Simulation summary

Ir3Cd7 (Im-3m, no. 229) by PBEsol -> near-Fermi-level density of states (DOS, window half-width ≈ 0.4 eV) 0.503 states/eV per atom
Cd5SnSe4Te2 (Pmm2, no. 25), lattice fixed to that of Hg5SnSe4Te2 by LDA -> near-Fermi-level density of states (DOS, window half-width ≈ 0.4 eV) 0.334 states/eV per atom
Fe (Fm-3m, no. 225), noncoplanar tetrahedral spin state by PBEsol (remark: doubtful) -> near-Fermi-level density of states (DOS, window half-width ≈ 0.4 eV) 1.519 states/eV per atom, total energy with respect to the ferromagnetically initialised state -11.86 meV per Fe atom
In4B2P5Sb (P3m1), on the lattice of Ga4B2P5Sb by HSE06 (remark: doubtful) -> near-Fermi-level density of states (DOS, window half-width ≈ 0.4 eV) 0.080 states/eV per atom
Ta3ReS8 (P-6m2), +4.5% biaxial strain in the (0001) plane by r2SCAN+D3(BJ) -> near-Fermi-level density of states (DOS, window half-width ≈ 0.4 eV) 0.598 states/eV per atom, energy relative to the unstrained structure 63.06 meV atom⁻¹, average in-plane normal stress (+ tensile, − compressive) 11.05 GPa
Fe11Si (Cmmm, no. 65), at p = 6 GPa by PBEsol -> near-Fermi-level density of states (DOS, window half-width ≈ 0.4 eV) 0.885 states/eV per atom, degree of spin polarisation around E_F 20.88 %, maximum site-projected spin moment 2.368 μB
HfZrSe2Te2 (P-3m1, no. 164), -1% (0001) biaxial strain by vdW-DF-cx -> near-Fermi-level density of states (DOS, window half-width ≈ 0.4 eV) 0.251 states/eV per atom
Hf3Nb2Se9Te (P3m1, no. 156), lattice fixed to that of Hf3V2Se9Te by rVV10 -> near-Fermi-level density of states (DOS, window half-width ≈ 0.4 eV) 0.359 states/eV per atom
Eu4MgZn3Ge4 (Imm2, no. 44) by PBEsol -> near-Fermi-level density of states (DOS, window half-width ≈ 0.4 eV) 2.201 states/eV per atom, degree of spin polarisation around E_F 91.72 %, maximum site-projected spin moment 6.786 μB
HfTi2Te6 (P-31m, no. 162), ordered, space group P-31m, 33% unlike pairs by BEEF-vdW -> near-Fermi-level density of states (DOS, window half-width ≈ 0.4 eV) 0.504 states/eV per atom, energy difference ΔE with respect to the P-31m arrangement having 67% dissimilar-atom pairs -0.308 meV atom⁻¹
MoAu4 (C2/m, no. 12), +2% (010) biaxial strain by PBEsol -> near-Fermi-level density of states (DOS, window half-width ≈ 0.4 eV) 0.826 states/eV per atom, maximum site-projected spin moment 1.441 μB, energy relative to the unstrained structure 4.069 meV atom⁻¹, average in-plane normal stress (+ tensile, − compressive) 1.773 GPa
Na2AgAuTe2 (P-6m2, no. 187) by r²SCAN -> near-Fermi-level density of states (DOS, window half-width ≈ 0.4 eV) 0.036 states/eV per atom
Ni2Co3RuSi4 (C2/m, no. 12) by WC -> near-Fermi-level density of states (DOS, window half-width ≈ 0.4 eV) 0.634 states/eV per atom
Au2CuAlTe4 (Aem2) by LDA -> near-Fermi-level density of states (DOS, window half-width ≈ 0.4 eV) 0.530 states/eV per atom
ZrTiIr4Cu2 (P4/mmm), +2% biaxial strain in the (100) plane, other dimensions held by r²SCAN -> near-Fermi-level density of states (DOS, window half-width ≈ 0.4 eV) 0.742 states/eV per atom, energy relative to the unstrained structure 18.08 meV atom⁻¹, average in-plane normal stress (+ tensile, − compressive) 9.788 GPa
Ti3AlC2 (P63/mmc) by vdW-DF-cx -> near-Fermi-level density of states (DOS, window half-width ≈ 0.4 eV) 0.323 states/eV per atom
Hf3TaSe7Te (P3m1, no. 156) by optB88-vdW -> near-Fermi-level density of states (DOS, window half-width ≈ 0.4 eV) 0.269 states/eV per atom
Ta3Pb (I-42m, no. 121), -4.5% (110) biaxial strain by r²SCAN -> near-Fermi-level density of states (DOS, window half-width ≈ 0.4 eV) 0.649 states/eV per atom, energy relative to the unstrained structure 52.63 meV atom⁻¹, average in-plane normal stress (+ tensile, − compressive) -6.657 GPa
MgIn5O8 (F-43m) by r²SCAN -> near-Fermi-level density of states (DOS, window half-width ≈ 0.4 eV) 0.077 states/eV per atom
Au3InSb2 (Cmcm, no. 63), uniaxial strain ∥ [100]: +2% by PBEsol -> near-Fermi-level density of states (DOS, window half-width ≈ 0.4 eV) 0.367 states/eV per atom, energy relative to the unstrained structure 1.139 meV atom⁻¹, uniaxial stress (tension positive) 0.859 GPa
Mn2Mo (P6_3/mmc, no. 194) by LDA (remark: doubtful: the average over energy may be far from the value at the Fermi level itself, and can even change the other way) -> near-Fermi-level density of states (DOS, window half-width ≈ 0.4 eV) 1.249 states/eV per atom
Ag3Cu3Pt (Cmcm), -0.5% biaxial strain in the (100) plane by PBEsol -> near-Fermi-level density of states (DOS, window half-width ≈ 0.4 eV) 0.294 states/eV per atom, energy relative to the unstrained structure 0.446 meV atom⁻¹, average in-plane normal stress (+ tensile, − compressive) -0.958 GPa
Ni8AgSn3 (P-6m2, no. 187) by r²SCAN -> near-Fermi-level density of states (DOS, window half-width ≈ 0.4 eV) 0.704 states/eV per atom
PuO (R-3m, no. 166), uniaxial strain ∥ [1-100]: +2.4% by r²SCAN (remark: doubtful) -> near-Fermi-level density of states (DOS, window half-width ≈ 0.4 eV) 1.072 states/eV per atom
CoNi2Sb8 (P-1, no. 2) by HSE06 -> near-Fermi-level density of states (DOS, window half-width ≈ 0.4 eV) 0.359 states/eV per atom
MoMnAs (P-43m, no. 215) by LDA -> near-Fermi-level density of states (DOS, window half-width ≈ 0.4 eV) 0.488 states/eV per atom
Ir2Ni (Cmmm, no. 65) by HSE06 -> near-Fermi-level density of states (DOS, window half-width ≈ 0.4 eV) 0.600 states/eV per atom, degree of spin polarisation around E_F -13.82 %, maximum site-projected spin moment 1.074 μB
Zr4Cu4Si3Ge (Pm, no. 6) by WC -> near-Fermi-level density of states (DOS, window half-width ≈ 0.4 eV) 0.453 states/eV per atom
InGa6Sb5As2 (R3m, no. 160), +3% (0001) biaxial strain by PBEsol -> near-Fermi-level density of states (DOS, window half-width ≈ 0.4 eV) 0.078 states/eV per atom, energy relative to the unstrained structure 16.89 meV atom⁻¹, average in-plane normal stress (+ tensile, − compressive) 3.165 GPa
Hf2MoSiC4 (P3m1, no. 156), ordered, space group P3m1, 20% unlike pairs by PBEsol -> near-Fermi-level density of states (DOS, window half-width ≈ 0.4 eV) 0.370 states/eV per atom, energy difference ΔE with respect to the P3m1 arrangement having 40% dissimilar-atom pairs 10.73 meV atom⁻¹
La4Ni3O8 (I4/mmm), at 8 GPa by WC -> near-Fermi-level density of states (DOS, window half-width ≈ 0.4 eV) 0.404 states/eV per atom
Sn5S6Te4 (P3m1), +1.6% biaxial strain in the (0001) plane by r2SCAN+D3(BJ) -> near-Fermi-level density of states (DOS, window half-width ≈ 0.4 eV) 0.204 states/eV per atom, average in-plane normal stress (+ tensile, − compressive) 1.603 GPa